We ran optB86b-vdW on LiLaSi [P4/nmm] and found that its enthalpy of formation is -0.55 eV/atom.
When half-Heusler ScPtSb [F-43m] is calculated with DFT-HSE06, the theoretical electronic band gap is 0.94 eV.
When Nb2AuN [Cmcm] is calculated with DFT-PBEsol, the magnetic moment per atom is 0.00 μB per atom.
We ran DFT-HSE06 on ZnCN2 [I-42d] and found that its theoretical minimum direct band gap is 5.24 eV, its density ρ is 3.26 g/cm3 and its ΔE vs. competing phases is -85 meV per atom.
We ran HSE06+D3 on BiAu4Sb4P7F48 [P1] and found that its theoretical electronic band gap is 5.16 eV.
We ran Meep, on r2SCAN+rVV10 with the gap of HSE06 on AgGaP2S6 [C2] (gap: HSE06) and found that its mask-induced best-focus difference between two pitches is 9.7 nm and its dense L/S contrast of the mask is 99.5 %.
When MnGa2O4 [P4122] is calculated with r2SCAN+U, the cell volume per atom is 10.7 A^3/atom.
When ordered Hf0.75Zr0.25C [R-3m] is calculated with DFT-r2SCAN, the density ρ is 11.08 g/cm3, the ΔE vs. competing phases is 2 meV per atom, the cohesive energy per atom is 7.97 eV/atom and the DOS at the Fermi level is 0.12 per eV per atom.
When NiCuGe2 [Pmma] is calculated with DFT-r2SCAN, the cell volume per atom is 14.4 A^3/atom.
We ran DFT-HSE06 on BiIn15Mo8O48 [Cmm2] and found that its bandgap calculated with spin–orbit coupling (SOC) is 1.92 eV and its density ρ is 6.48 g/cm3.
When Cu3Ge2Nb2O12 [C2/m] is calculated with r2SCAN+U, the density ρ is 5.96 g/cm3 and the ΔE vs. competing phases is 52 meV per atom.
When magnesium silicon phosphide (MgSiP2) [Pna21] is calculated with DFT-r2SCAN, the magnetic moment per atom is 0.00 μB per atom.
We ran DFT-r2SCAN on TaNiPt2 [I4/mmm] and found that its magnetic moment per atom is 0.00 μB per atom.
We ran DFT-r2SCAN on the (061) facet of SrRuSi2 [Cmcm] and found that its γ_surf is 1.08 J/m^2.
We ran DFT-r2SCAN on V3AuC2 [P-3m1] and found that its theoretical electronic band gap is 0.00 eV.
We ran DFT-r2SCAN on Rb2MgZn2Si2H10 [P-1] and found that its magnetic moment per atom is 0.00 μB per atom.
When the (110) facet of Ti2CuAuSi2 [Immm] is calculated with DFT-r2SCAN, the E_vac − EF is 4.64 eV.
We ran DFT-r2SCAN on LiMgAlO3 [P3112] and found that its shear modulus is 133 GPa and its Young's modulus of elasticity is 316 GPa.
When WC-type NbN [P-6m2] is calculated with DFT-r2SCAN, the density ρ is 8.17 g/cm3, the cohesive energy per atom is 6.94 eV/atom and the DOS at the Fermi level is 0.083 per eV per atom. As measured, NbN (NaCl type, Fm-3m) has a density of 8.4 g/cm³. As measured, NbN (phase not stated) has a cohesive energy of 347 kcal/mol.
We ran DFT-r2SCAN on Rb2Ti30Mo6N39 [P-31m] and found that its enthalpy of formation is -1.60 eV/atom.
When the point defect H_i in PtAlSi [Cmce] is calculated with DFT-r2SCAN, the single-atom hydrogen binding energy in the host is -0.34 eV, the V(host + one H atom) − V(host) is 4.8 Å³ and the change in total magnetization of the cell upon insertion of one H atom is 0.00 μ_B.
When Ti3GeN [Cmcm] is calculated with DFT-r2SCAN, the enthalpy of formation is -1.27 eV/atom.
When the point defect V_N[0] in Be4HfN4 [R3m] (under nitrogen-rich conditions) is calculated with DFT-r2SCAN, the E_f is 4.08 eV.
We ran r2SCAN+rVV10 on the (201) facet of cesium nitrate (CsNO3) [Pmmn] and found that its γ_surf is 0.27 J/m^2.
When GaAl2Si2As3 [Pmn21] is calculated with a search for surface states (r2SCAN), the theoretical in-gap extent of unoccupied surface states below the bulk CBM is 0.29 eV, the theoretical extent of occupied surface states into the band gap is 0.00 eV and the theoretical part of the energy gap Eg taken up by surface states is 0.29 eV.
We ran r2SCAN+U+rVV10 on MgV2F12 [R-3] and found that its cell volume per atom is 12.0 A^3/atom.
We ran DFT-r2SCAN on AgNi4O8 [I4/m] and found that its magnetic moment per atom is 0.08 μB per atom.
We ran DFT-r2SCAN on the (10-11) facet of RbSnP [P63mc] (remark: may be polar) and found that its γ_surf is 0.49 J/m^2.
We ran DFT-r2SCAN on LiTl3Ag2Mg2Hg2S10 [C222] and found that its cell volume per atom is 24.7 A^3/atom.
When the (112) surface of LaYCu2O2Se2 [Pmma] (slab: large) is calculated with the study of adsorption in HSE06 (starting from r2SCAN's structures), the CO adsorption energy (HSE06) is -0.47 eV.
We ran DFT-r2SCAN on the (210) facet of SmNiSn [Pnma] (spin-paired calculation) and found that its E_vac − EF is 3.53 eV.
When a neutral O vacancy in Ca2MnGaO5 [Ima2] is calculated with DFT-r2SCAN, the change in total supercell magnetisation on introducing a vacancy is 2 μ_B.